Simulation summary

- amorphous In-Ga-O with In:Ga = 3:1, Ga atom (bonded to 4 O; to 6 O without the defect; 2.54 Å from the defect) at an O vacancy (charge 0; the missing O was bonded to 3 In and 1 Ga; nearest metals In at 1.5 Å, In at 2.4 Å, Ga at 2.5 Å, In at 2.6 Å and In at 2.8 Å): LAK on r2SCAN geometries (remark: such values missed their lab check; a learned potential made the glass; it may ionize in a larger cell; includes a lasting rearrangement of the glass) ⁷¹Ga NMR quadrupolar coupling parameter C_Q 27.2 MHz